DFT results

reaction Hf(HN(CH3)2)(N(CH3)2)2(NH2)* → Hf(N(CH3)2)2(NH2)* + HN(CH3)2* on Hf/N-terminated HfN(100); rev-vdW-DF2 (remark: this method missed its lab check; the barrier may be far too high, as the top wasn't joined to the reactant; no saddle, as the path falls straight to the products); energy of the highest point on the proposed path relative to the adsorbed reactant 0.78 eV
the reaction Ni(PF3)* → Ni* + PF3* on Ni/Si-terminated NiSi(010) (axes b < a < c); rev-vdW-DF2 (remark: this method missed its lab check; the surface itself rearranges; no saddle, as the path falls straight to the products); energy of the highest point on the proposed path relative to the adsorbed reactant 0.46 eV